Formula	Space group	Theory	Result	experiment
Ba3ZnTe2S3	P63/m	HSE06	calculated E<sub>g</sub> (direct) 1.27 eV	-
FeScAl(PO<sub>4</sub>)<sub>3</sub>	No. 161	r²SCAN+U	calculated E<sub>g</sub> (direct) 3.12 eV	-
CuSi<sub>2</sub>N<sub>3</sub>	No. 44	HSE06	calculated E<sub>g</sub> (direct) 3.40 eV; ρ<sub>calc</sub> 4.59 g cm⁻³; formation energy ΔE<sub>cp</sub> relative to the most competing phases 127 meV per atom	-
BiGaGe<sub>2</sub>Te<sub>6</sub>	No. 146	HSE06	calculated E<sub>g</sub> (direct) 1.28 eV	-
Y2W3O12	R-3c	r²SCAN	calculated E<sub>g</sub> (direct) 5.13 eV	-
rocksalt cadmium(II) sulfide	-	HSE06	calculated E<sub>g</sub> (direct) 2.77 eV; calculated fundamental gap including spin–orbit effects 1.23 eV; ρ<sub>calc</sub> 5.92 g cm⁻³; formation energy ΔE<sub>cp</sub> relative to the most competing phases 136 meV per atom	CdS (P63mc): band gap 2.4 eV (295 K); CdS (greenockite, P63mc): band gap 2.4 eV; CdS (hexagonal, P63mc): density 4.826 g/cm³ (single crystal, 298 K)
Ba<sub>6</sub>Mn<sub>5</sub>O<sub>15</sub>	No. 155	r²SCAN+U	calculated E<sub>g</sub> (direct) 1.81 eV; calculated fundamental gap including spin–orbit effects 1.75 eV	-
CdZnO2	Pna21	HSE06	calculated E<sub>g</sub> (direct) 1.60 eV	-